DFT results

r2SCAN+rVV10 gives neptunyl fluoride (No. 166) a bulk-to-shear modulus ratio of 2.23, a longitudinal wave velocity of 3.22 km s⁻¹, a transverse elastic wave velocity v_t of 1.70 km s⁻¹, a mean acoustic wave velocity of 1.90 km s⁻¹, a Debye characteristic temperature of 229 K and a minimal lattice thermal conductivity (k_min) of 0.60 W/m-K.

DFT (r2SCAN) gives Ba8MgAu2 (No. 12) a Drude plasma frequency of 1.68 eV, a Fermi velocity v_F (rms) of 2.23 ×10⁵ m/s, an interconnect figure of merit ρλ of 41.7 ×10⁻¹⁶ Ω m², an ω_p,min of 1.64 eV, a Drude plasma energy (maximum over directions) of 1.75 eV and a ρ × λ (best axis) of 38.9 ×10⁻¹⁶ Ω m².

hybrid DFT (HSE06) predicts that YCuSnSe3 (No. 63) has a computed electronic band gap of 1.67 eV.

DFT (r2SCAN) predicts that CaPt(BO3)2 (No. 148) has a density of states effective mass for electrons of 7.8 mₑ, a N_C (300 K) of 5.5e+20 cm⁻³, a spacing of the two lowest CBs of 0.32 eV, a m_h of 2.4 mₑ, a DOS effective mass m*_DOS (holes) of 7.6 mₑ and an effective density of states for holes at T = 300 K of 5.2e+20 cm⁻³.

r2SCAN+rVV10 gives TaSe2S (No. 63) a reflectance (λ = 450 nm) of 33 %, a reflectance (λ = 550 nm) of 29 %, a reflectance (λ = 633 nm) of 31 % and a reflectance (λ = 650 nm) of 32 %.

DFT (r2SCAN) predicts that Y8Ge5Se (No. 82) has an electric field gradient V_zz at Se of 6.83 ×10²¹ V/m² and a η_Q(Se) of 0.00.

DFT (r2SCAN) predicts that Zr5NbC5 (No. 12) has a Zr–C nearest-neighbor distance of 2.25 angstrom and a Nb–C nearest-neighbor distance of 2.30 angstrom.

r2SCAN+rVV10 gives CuPuH2Cl8 (No. 2) an energy above hull (E_hull) of 35 meV/atom, a cohesive energy per atom of 3.19 eV per atom, a ρ_calc of 3.54 g/cm3 and an E_form (SOC) of -1.281 eV per atom.

hybrid DFT (HSE06) gives x-dicalcium silicate (No. 14) a computed direct gap E_g^dir of 6.13 eV and a computed E_gap with SO coupling of 6.13 eV.

DFT (r2SCAN) predicts that NiRu2Ir6 (No. 12) has a density of electronic states at ε_F of 0.87 per eV per atom.

DFT (r2SCAN) gives NiIn4 (Im-3m) a colour parameter L* of 85, a colour parameter a* of 3, a CIELAB yellow-blue coordinate b* of -1 and a CIELAB chroma C* of 3.

DFT (r2SCAN) predicts that La2InGa2 (P4/mbm) has a resistivity × MFP, worst axis of 25.6 ×10⁻¹⁶ Ω m².